Calculated properties

1. face-centered cubic gold, gold-vacancy-assisted migration of gold-site tin, path: the lowest for long-range travel: PBEsol (remark: a rival form or path lies close; this method missed its lab check) Em(ΔV/V0 = -1.5%, hydrostatic strain) 0.741 eV, Em(ΔV/V0 = +1.5%, hydrostatic strain) 0.650 eV, migration energy at -2% biaxial strain in the (111) plane for the most favorable orientation 0.719 eV, migration energy at +2% biaxial strain in the (111) plane for the most favorable orientation 0.647 eV, activation energy for migration in the most favorable orientation, uniaxially stressed along [100] to -1% strain 0.674 eV, activation energy for migration in the most favorable orientation, uniaxially stressed along [100] to +1% strain 0.645 eV